Simulation summary

SbSeI (antimony selenoiodide) in Pnma, for T = 300 K / r2SCAN+rVV10 / κ_L along a in a single 100 nm grain: 0.39 W/m-K / phonon thermal conductivity in the b direction inside one 100 nm grain: 2.4 W/m-K / lattice thermal conductivity κ_L of an individual 100 nm crystallite along the c axis: 0.45 W/m-K
CaSeO4 in I41/a / r2SCAN / rms vibrational amplitude of calcium in the c direction at 298 K: 0.088 angstrom / r.m.s. amplitude of thermal vibration of Ca transverse to the c-axis at T = 298 K: 0.087 angstrom / rms vibrational amplitude of selenium in the c direction at 298 K: 0.076 angstrom / r.m.s. amplitude of thermal vibration of Se transverse to the c-axis at T = 298 K: 0.067 angstrom / rms vibrational amplitude of oxygen in the c direction at 298 K: 0.096 angstrom / r.m.s. amplitude of thermal vibration of O transverse to the c-axis at T = 298 K: 0.092 angstrom